Calculated properties

- amorphous carbon-doped silicon oxide (SiCOH) with a methyl/Si molar ratio of two thirds (represented by Si27C18O45H54), one CH4 molecule, at one cell's lowest site, centred 2.85 Å from the nearest atom of the undisturbed glass, closest contact H to H 2.64 Å, at rest: r2SCAN+rVV10 (remark: the glass is a bond-switching model) Bader charge of the molecule 0.01 e, longest bond length in the molecule 1.092 Å, largest displacement of an atom of the glass 1.49 Å, strain energy of the glass 0.01 eV
- bond-switch-generated a-SiO2 of normal density, one NH3 molecule, at one cell's lowest site, centred 2.31 Å from the nearest atom of the undisturbed glass, closest contact N to Si 2.05 Å, at rest: r2SCAN+rVV10 (remark: the glass is a bond-switching model) Bader charge of the molecule 0.06 e, longest bond length in the molecule 1.024 Å, largest displacement of an atom of the glass 0.35 Å, strain energy of the glass 1.17 eV